crystal, case, theory, remark, effective coordination number averaged over La sites, mean La bond distance [angstrom], average Bader charge of La [e], closest La···La contact distance [angstrom], shortest La–V_O distance [angstrom], average change in bond vectors far from the dopants [angstrom]
antipolar Pbca Hf0.5Zr0.5O2 (001) slab in vacuum (6 cation layers), "(hkl) relative to a 10.0 Å × 5.2 Å × 5.1 Å cell, planes alternately Hf and Zr, adsorbate-free, 2 La on Hf sites with 1 V_O per 53 Å² cell, dopants in the first cation layer", r²SCAN+rVV10, not checked against measurements, 4.85, 2.370, 2.12, 4.17, 2.27, 0.03